First-principles data

According to PBEsol+DMFT, C6H23N3NiO7Se (P-1) has a calculated band gap of 3.03 eV.

Experiment gives BiSeBr (Pnma) an optical gap of 1.54 eV (light polarised E perpendicular to c). According to PBEsol+D3, BiSeBr (P63mc) has a calculated band gap of 1.17 eV.